We ran r2SCAN+rVV10 on monoclinic BaBi₂O₄ (space group C2/m) and found that its crystal density is 7.78 g/cm^3, its formation energy with respect to competing phases is -11 meV/atom and its atomization energy per atom is 4.52 eV/atom.

When BaCd2O3 (space group Immm) is calculated with r²SCAN, the crystal density is 7.08 g/cm^3, the formation energy with respect to competing phases is 20 meV/atom and the atomization energy per atom is 3.88 eV/atom.

When Cd2ZnSe3 (space group Imm2) is calculated with r²SCAN, the crystal density is 5.48 g/cm^3, the formation energy with respect to competing phases is 9 meV/atom and the atomization energy per atom is 2.65 eV/atom.

We ran r²SCAN on Cu2S (space group P43212) and found that its crystal density is 6.05 g/cm^3, its formation energy with respect to competing phases is 25 meV/atom and its atomization energy per atom is 3.78 eV/atom. Experimentally, it has a density of 5.93 g/cm³ (tetragonal, quenched high-pressure form, specific gravity). Experimentally, Cu2S (phase not stated) has a cohesive energy of 3.55 eV per atom (heats of formation).

When rhombohedral RbGa₇ (space group R3̄m) is calculated with r²SCAN, the crystal density is 5.30 g/cm^3, the formation energy with respect to competing phases is -37 meV/atom, the atomization energy per atom is 2.73 eV/atom and the density of states at the Fermi level is 0.20 per eV per atom.

We ran r²SCAN on hexagonal TiNiGa (space group P6̄2m) and found that its crystal density is 7.17 g/cm^3, its formation energy with respect to competing phases is -37 meV/atom, its atomization energy per atom is 4.63 eV/atom and its density of states at the Fermi level is 0.48 per eV per atom.

When cubic In₄GeSe₄ (space group Pa3̄) is calculated with r²SCAN, the crystal density is 5.51 g/cm^3, the formation energy with respect to competing phases is 15 meV/atom and the atomization energy per atom is 3.21 eV/atom.

We ran r2SCAN+rVV10 on hexagonal Ca(SH)I (space group P6₃mc) and found that its crystal density is 3.08 g/cm^3, its formation energy with respect to competing phases is 15 meV/atom and its atomization energy per atom is 3.64 eV/atom.

When Ag2ZnSiO4 (space group Pc) is calculated with r²SCAN, the crystal density is 5.97 g/cm^3, the formation energy with respect to competing phases is 15 meV/atom and the atomization energy per atom is 4.51 eV/atom.

When orthorhombic Ag₂O₃ (space group Fdd2) is calculated with r²SCAN, the crystal density is 7.00 g/cm^3, the formation energy with respect to competing phases is 82 meV/atom and the atomization energy per atom is 2.88 eV/atom. Experimentally, it has a density of 7.084 g/cm³.

When Ho3Fe4Ge4 (space group Immm) is calculated with r²SCAN, the crystal density is 8.74 g/cm^3, the formation energy with respect to competing phases is 38 meV/atom and the density of states at the Fermi level is 0.53 per eV per atom.

We ran r²SCAN on tetragonal CaBe₂N₂ (space group I4/mcm) and found that its crystal density is 2.73 g/cm^3, its formation energy with respect to competing phases is -92 meV/atom and its atomization energy per atom is 5.13 eV/atom.

When rhombohedral La₅Se₄Br (space group R3̄m) is calculated with r2SCAN+rVV10, the crystal density is 6.42 g/cm^3, the formation energy with respect to competing phases is 23 meV/atom, the atomization energy per atom is 5.44 eV/atom and the density of states at the Fermi level is 0.59 per eV per atom.

When tetragonal Ga₂Si (space group I4₁/amd) is calculated with r²SCAN, the crystal density is 5.45 g/cm^3, the formation energy with respect to competing phases is 385 meV/atom, the atomization energy per atom is 3.06 eV/atom and the density of states at the Fermi level is 0.37 per eV per atom.

When CrB-type YGe is calculated with optB86b-vdW, the crystal density is 5.98 g/cm^3, the formation energy with respect to competing phases is -43 meV/atom and the density of states at the Fermi level is 0.49 per eV per atom.

When trigonal HgSb₂ (space group P3̄m1) is calculated with r2SCAN+rVV10, the crystal density is 8.57 g/cm^3, the formation energy with respect to competing phases is 41 meV/atom, the atomization energy per atom is 2.05 eV/atom and the density of states at the Fermi level is 0.32 per eV per atom.

When Cu2GeSeS2 (space group Imm2) is calculated with r²SCAN, the crystal density is 4.91 g/cm^3, the formation energy with respect to competing phases is 2 meV/atom and the atomization energy per atom is 3.73 eV/atom.

When tetragonal HfZr₁₂Al₃ (space group P4/mmm) is calculated with r²SCAN, the crystal density is 6.52 g/cm^3, the formation energy with respect to competing phases is 34 meV/atom, the atomization energy per atom is 5.54 eV/atom and the density of states at the Fermi level is 0.96 per eV per atom.

We ran r²SCAN on anti-CdI2-type Ti₂O and found that its crystal density is 5.11 g/cm^3, its formation energy with respect to competing phases is 6 meV/atom, its atomization energy per atom is 6.05 eV/atom and its density of states at the Fermi level is 0.31 per eV per atom. Experiment gives it a density of 5 g/cm³ (hexagonal, X-ray density).

We ran r2SCAN+rVV10 on tetragonal ZrO₂ (space group P4₂/nmc) and found that its crystal density is 6.09 g/cm^3, its formation energy with respect to competing phases is 20 meV/atom and its atomization energy per atom is 7.65 eV/atom. Measurements on it find a density of 6.1 g/cm³ (tetragonal, theoretical density). Measurements on ZrO2 (phase not stated) find a cohesive energy of 7.7 eV per atom (heat of atomization, solid oxide).

When monoclinic VFe₃Si₂ (space group C2/m) is calculated with r²SCAN, the crystal density is 7.05 g/cm^3, the formation energy with respect to competing phases is 11 meV/atom, the atomization energy per atom is 5.00 eV/atom and the density of states at the Fermi level is 0.12 per eV per atom.

We ran rev-vdW-DF2 on monoclinic Lu(OH)₂Cl (space group P2₁/m) and found that its crystal density is 5.90 g/cm^3 and its formation energy with respect to competing phases is -31 meV/atom.

When tetragonal Ta₂Te (space group P4/nmm) is calculated with rev-vdW-DF2, the crystal density is 12.57 g/cm^3, the formation energy with respect to competing phases is -7 meV/atom and the density of states at the Fermi level is 0.81 per eV per atom.

We ran r²SCAN on YSc2O4 (space group Pm) and found that its crystal density is 4.97 g/cm^3, its formation energy with respect to competing phases is 64 meV/atom, its atomization energy per atom is 6.98 eV/atom and its density of states at the Fermi level is 0.09 per eV per atom.

We ran r²SCAN on Ba2SiO4 (space group Pnma) and found that its crystal density is 4.65 g/cm^3, its formation energy with respect to competing phases is 104 meV/atom and its atomization energy per atom is 6.01 eV/atom. Experimentally, Ba2SiO4 (Pnma) has a density of 5.48 g/cm³ (Eu2+-activated phosphor).

We ran r²SCAN on rhombohedral CrTi₃Te₆ (space group R3̄) and found that its crystal density is 6.09 g/cm^3, its formation energy with respect to competing phases is 12 meV/atom, its atomization energy per atom is 3.87 eV/atom and its density of states at the Fermi level is 0.57 per eV per atom.

We ran r2SCAN+rVV10 on tetragonal TmCoC (space group P4₂/mmc) and found that its crystal density is 9.22 g/cm^3, its formation energy with respect to competing phases is -34 meV/atom and its density of states at the Fermi level is 0.29 per eV per atom.

We ran r²SCAN on cubic MoZn₇ (space group Fm3̄m) and found that its crystal density is 8.04 g/cm^3, its atomization energy per atom is 2.01 eV/atom and its density of states at the Fermi level is 0.274 per eV per atom.

When orthorhombic Hf₂Ni₃P₃ (space group Pnma) is calculated with r²SCAN, the crystal density is 9.53 g/cm^3, the formation energy with respect to competing phases is -42 meV/atom, the atomization energy per atom is 5.67 eV/atom and the density of states at the Fermi level is 0.43 per eV per atom.

We ran r²SCAN on hexagonal Hf₂Mn₃Ge (space group P6₃/mmc) and found that its crystal density is 10.23 g/cm^3, its formation energy with respect to competing phases is 50 meV/atom, its atomization energy per atom is 4.74 eV/atom and its density of states at the Fermi level is 0.47 per eV per atom.

When A15 Ta₃Au (space group Pm3̄n) is calculated with r²SCAN, the crystal density is 17.37 g/cm^3, the formation energy with respect to competing phases is 55 meV/atom, the atomization energy per atom is 6.88 eV/atom and the density of states at the Fermi level is 1.47 per eV per atom.

When hexagonal LuCo₃Be₂ (space group P6/mmm) is calculated with PBEsol, the crystal density is 8.87 g/cm^3, the formation energy with respect to competing phases is 16 meV/atom and the density of states at the Fermi level is 1.25 per eV per atom.